First-principles data

AlGaLa<sub>2</sub>O<sub>6</sub> (R-3) by HSE06 -> theoretical lowest direct bandgap 5.86 eV, theoretical band gap with SOC 5.78 eV
Ag2ZnSiTe4 (I-42m), (102) surface by r2SCAN+rVV10 -> ionization energy 5.30 eV
FO<sub>5</sub>Sr<sub>3</sub>V (Cm), no spin by r²SCAN -> theoretical density 4.16 g/cm^3, energy of cohesion 5.75 eV per atom
Mg6Pt (Cmcm), (110) surface by r²SCAN -> surface energy γ 0.85 J m⁻²